First-principles data

| formula | symmetry | system | theory | result |
|---|---|---|---|---|
| SnZnPd6Ba2 | C2/m, No. 12 | recoil-free γ-ray resonance absorption by tin-119 | DFT-r2SCAN | isomer shift against CaSnO3 or SnO2 (Sn) 1.75 mm/s; quadrupole splitting (Sn) 1.70 mm/s; field gradient Vzz (Sn) -20.5 ×10²¹ V/m²; field gradient's asymmetry (Sn) 0.04 |
| ScCsP$_2$Se$_4$S$_3$ | C2, no. 5 | - | r²SCAN+rVV10 shifted to the HSE06 gap | refractive index at 589 nm (along b) 2.44; refractive index at 589 nm (nearly perpendicular to the ab plane) 2.45; refractive index at 589 nm (at 4° from a) 2.62 |
| RuAg$_2$BaCl$_8$ | P$\bar{1}$, no. 2 | - | DFT-HSE06 | calculated band gap 0.89 eV |
| TbSmN$_2$ | R$\bar{3}$m, no. 166 | - | DFT-r2SCAN | mean electron mass 0.16 electron masses |
| AuNaP$_2$ | C2/c, no. 15 | - | DFT-r2SCAN | field gradient Vzz (Na) 0.67 ×10²¹ V/m²; field gradient's asymmetry (Na) 0.20; quadrupole coupling size (Na) 1.69 MHz; highest NQR line (Na) 0.852 MHz; field gradient Vzz (P) -8.53 ×10²¹ V/m²; field gradient's asymmetry (P) 0.69 |
| C$_8$H$_{18}$Cl$_4$Si$_2$ | P$\bar{1}$, no. 2 | - | r²SCAN+rVV10 | hole mass (at 5° from [011]) 1.0 m_e; hole mass (at 4° from [1−11]) 8.6 m_e; hole mass (at 22° from the normal to the bc plane) 17 m_e |
| PdNb$_2$S$_5$ | C2/m, no. 12 | - | DFT-r2SCAN | wavelength (dip in reflectance) 700 nm; reflectance (dip in reflectance) 31 % |
| Ti$_2$Se | C2/m, no. 12 | - | DFT-r2SCAN | shear modulus 48.1 GPa; Young's modulus 121 GPa; Poisson ratio 0.25; density 5.28 g/cm³; hydrostatic bulk modulus 81.0 GPa; universal anisotropy index 0.32 |
| ZnSnWO6 | P-31c | - | DFT-r2SCAN | nearest neighbours (W–O) 1.92 Å; nearest neighbours (Sn–O) 2.07 Å; nearest neighbours (Zn–O) 2.09 Å |
| ordered CaGa$_{3.5}$Al$_{0.5}$ | P$\bar{4}$m2, no. 115 | - | DFT-r2SCAN | volume 19.8 Å³ per atom |
| GaGdI | P$\bar{3}$m1, no. 164 | - | r²SCAN+rVV10 | calculated band gap 0.00 eV |
| Pd$_{12}$La$_4$As | Im$\bar{3}$m, no. 229 | - | DFT-r2SCAN | unscreened plasma energy of free electrons 2.91 eV; lowest plasmon 10.29 eV; sunlight absorbed by an opaque piece 51 %; daylight through a 10 nm film 28 %; mean interband ε2 from 800 to 2500 nm 24 |
| BaAu2SnSe4 | Ama2 | 119Sn Mössbauer spectrum | r²SCAN+rVV10 | isomer shift against CaSnO3 or SnO2 (Sn) 1.76 mm/s; quadrupole splitting (Sn) 0.75 mm/s; field gradient Vzz (Sn) -8.27 ×10²¹ V/m²; field gradient's asymmetry (Sn) 0.79 |
| AlAg$_3$La$_2$ | Fmmm, no. 69 | - | DFT-r2SCAN | unscreened plasma energy of free electrons 3.50 eV; least unscreened plasma energy over polarisations 3.27 eV; lowest plasmon 10.97 eV; plasmonic quality −ε1/ε2 at 633 nm 0.80; sunlight absorbed by an opaque piece 36 %; daylight through a 10 nm film 38 % |
| NiCaRb$_2$Br$_6$ | Fm$\bar{3}$m, no. 225 | - | r²SCAN+U+rVV10 shifted to the HSE06 gap | refractive index at long wavelengths 1.81; electronic permittivity 3.26; refractive index at 589 nm 1.85; Abbe number 25; onset of direct absorption at 1 per μm 3.70 eV; calculated onset above band gap 0.25 eV |
| Ga$_2$Pd$_7$Ca$_3$ | R$\bar{3}$m, no. 166 | - | DFT-r2SCAN | resistivity times mean free path along worst axis 30.2 ×10⁻¹⁶ Ω m² |